Computed values

At the PBEsol level, Ti₂Sn (P6₃/mmc) (-1% biaxial strain in the (0001) plane) shows a theoretical E_gap of 0.00 eV.
At the PBEsol level, Ba3ZrTi2O9 (P4mm) (at 15 GPa) shows an effective mass of electrons of 0.59 mₑ.
At the PBE level, TiSiC₂ (Cm) (+1.6% biaxial strain in the (001) plane) shows a cell volume per atom of 12.1 Å³/atom.
According to PBEsol, ScZnInO₄ (R3m) (+0.75% biaxial strain in the (11-20) plane) has a direction-averaged hole mass m_h (harmonic mean) of 1.864 mₑ, an E(ε) − E(0) of 0.834 meV atom⁻¹ and a mean in-plane normal stress in the tension-positive convention of 1.562 GPa.
According to PBE, Ti₃Ta₃C₄Si₂ (P3m1) (-0.8% biaxial strain in the (0001) plane) has a cell parameter a of 3.103 Å, a cell parameter along the c axis of 17.92 Å, a crystal density of 8.785 g/cm³, a mean nearest-neighbour (NN) spacing of 2.239 Å, a shortest Ta nearest-neighbour distance of 2.174 Å and a distance from tantalum to the furthest atom in its first coordination sphere of 2.230 Å.
According to r2SCAN, an atomically thin sheet of PbBi₂Se₄ (+1% uniaxial strain in its plane, at right angles to a shortest lattice vector) has a theoretical E_gap of 1.18 eV.
According to PW91, GaAlSb2 (P3m1) has a cell volume per atom of 30.3 Å³/atom.
At the LDA level, Co₄Ni₃Cu (Pmmm) (-3% uniaxial strain along [010]) shows an electronic density of states near the Fermi level (within about 0.2 eV) of 1.249 states/eV per atom, a spin polarization near E_F of -73.10 %, a largest local magnetic moment (spin contribution) of 1.594 μ_B, an E(ε) − E(0) of 6.013 meV atom⁻¹ and a σ (uniaxial, tension positive) of -5.902 GPa.
According to PBE, HfTiSi2 (Cmmm) has a cell volume per atom of 16.1 Å³/atom.
According to PBE, Ge3C (P3m1) (+1.12% shear strain between [11-20] and [1-100]) has an electronic density of states near the Fermi level (within about 0.2 eV) of 0.136 states/eV per atom, an E(ε) − E(0) of 0.288 meV atom⁻¹ and a shear component of the stress tensor of 0.497 GPa.
At the PBEsol level, Sn2Ge5Si (R3m) shows an electronic density of states near the Fermi level (within about 0.2 eV) of 0.045 states/eV per atom.
According to PET-OMat-S (machine-learned potential), Co₃PdSi₄ (R3) (at 4 GPa) has a cell volume per atom of 11.5 Å³/atom.
According to PBE, Sn2GeSeTe2 (P3m1) (+1.5% shear strain between [1-100] and [0001]) has an E(ε) − E(0) of 0.460 meV atom⁻¹ and a shear component of the stress tensor of 0.337 GPa.
According to PBE, Mg₄ZnS₂Te₃ (Cm) (on the lattice of Cd4ZnS2Te3) (remark: doubtful) has an effective mass of electrons of 0.16 mₑ.
At the PET-MAD-S 1.6 (machine-learned potential) level, InAlPBi (R3m) shows a c44 of 22.83 GPa, a VRH Poisson's ratio of 0.309, a longitudinal wave velocity of the polycrystalline aggregate of 3.828 km/s, an isotropic aggregate V_S of 2.014 km/s and a Debye characteristic temperature from elastic data of 219.6 K.
At the GFN1-xTB (tight binding) level, PbSi2N4 (P21/m) shows a theoretical minimum direct energy gap of 1.032 eV.
At the r2SCAN level, an atomically thin sheet of Ti₂Te₃S shows an electronic density of states near the Fermi level (within about 0.2 eV) of 0.475 states/eV per atom.
According to HSE06@PBE, Cd4S3Se (Cm) (-4.5% biaxial strain in the (001) plane, other dimensions held) has a theoretical minimum direct energy gap of 1.883 eV.
According to vdW-DF-cx, InAuN2 (R-3m) has a cell volume per atom of 12.6 Å³/atom.
At the RPBE level, HfZr₂N₃ (P6̄m2) (remark: doubtful: it includes the strain energy of another functional's geometry) shows a formation energy per atom of -1.51 eV per atom.
At the PBE level, FeB (I4₁/amd) (on the lattice of MoB) shows a mean nearest-neighbour (NN) spacing of 2.057 Å and a ⟨d_NN⟩ (Fe site, 7-fold coordination) of 2.353 Å.
According to MS2, SiSn (Fm-3m) has a DOS(E_F) of 0.537 states/eV per atom and a Fermi-surface average of v_F of 12.65 10⁵ m/s.
At the MS2 level, NbN (Fm3̄m) shows a Fermi-surface average of v_F of 8.973 10⁵ m/s.
At the r2SCAN level, Tl₈C₄Te₂SeS (R3m) (-1% biaxial strain in the (11-20) plane) shows a cell volume per atom of 25.4 Å³/atom.